First-principles data

Q: What does harmonic transition-state theory on r2SCAN+rVV10//rev-vdW-DF2 give for the reaction Rh(MeCp)(chd)* → Rh(chd)* + (MeCp)* on Rh(111) precovered with 7.6 O per nm² (1.57 nm² cell, chd: 1,3-cyclohexadiene) (remark: the same calculation in rev-vdW-DF2 missed its lab check on clean surfaces' barriers; includes a transfer of charge that depends on the cell, and is probably overstated; the layer has a lower arrangement that the search missed; the energy of spin polarization is rev-vdW-DF2's; the search may have missed a lower arrangement of the layer; the slab's lower magnetic state isn't used; may be too fast, as any rise to the separated fragments isn't counted)?
A: The base-10 logarithm of the forward reaction rate constant in s⁻¹ at 200 °C is 2.8, the base-10 logarithm of the forward reaction rate constant in s⁻¹ at 300 °C is 4.6 and the base-10 logarithm of the forward reaction rate constant in s⁻¹ at 400 °C is 5.9.

Q: What does harmonic transition-state theory on rev-vdW-DF2 give for the reaction N2O* → NO* + N* on Ir(111) precovered with 9.7 O per nm² (1.03 nm² cell) (remark: this method missed its lab check on clean surfaces' barriers; the layer rearranges into a higher form than its reference, and a lower one may exist; the search may have missed a lower arrangement of the layer)?
A: The base-10 logarithm of the forward reaction rate constant in s⁻¹ at 200 °C is -3.3, the base-10 logarithm of the forward reaction rate constant in s⁻¹ at 300 °C is -0.8, the base-10 logarithm of the forward reaction rate constant in s⁻¹ at 400 °C is 0.9, the log10 of the reverse reaction rate per site in s⁻¹ at unit coverages and 300 °C is 6.5 and the log10 of the reactive uptake coefficient at 300 °C, excluding site blocking by the layer is -13.3.